Computed values

B2 RuAl [Pm3̄m], Zn replacing Ru (ZnRu) by r2SCAN (remark: not checked against measurements) => relaxation volume ΔV_rel 1.7 Å³, formation energy sensitivity to equibiaxial tensile strain in the (001) plane, ∂E_form/∂ε -25 meV/%, strain coefficient of the formation energy for uniaxial stress along [100], tension positive -9 meV/%
bixbyite In₂O₃ [Ia3̄], Si replacing In (SiIn), most stable configuration of each charge state by DD-r2SCAN (remark: not checked against measurements) => ΔV_rel (q = +1, E_F = E_V) -15.5 Å³, relaxation volume (charge state +1, electron reservoir at the CBM) -9.8 Å³, sensitivity of the defect formation energy to biaxial tensile strain in the (001) plane, charge state +1, electron chemical potential at the VBM 178 meV/%, strain derivative of the defect formation energy for uniaxial stress along [110] (tensile strain positive), charge state +1, E_F at the VBM, minimum over defect orientations 40 meV/%, upper limit over orientations of the formation energy vs. tensile strain slope, uniaxial stress along [110], charge +1, Fermi energy at the valence band edge 83 meV/%